We ran DD-PBE0 on HSE06 geometries on the Be_Ga-Hᵢ associate in beta-Ga₂O₃ (charge +1, spin 1/2, on the Ga site with 4 O at a mean 1.84 Å, about C1 symmetry, nucleus: Ga with 4 O at 1.83 to 1.87 Å, 3.23 Å from the atom with the most spin) (remark: the isotropic part lacks core polarization) and found that its Fermi contact term for ⁶⁹Ga is -25.3 MHz and its ⁶⁹Ga anisotropic hyperfine parameter b (A∥ = a + 2b) is 0.54 MHz.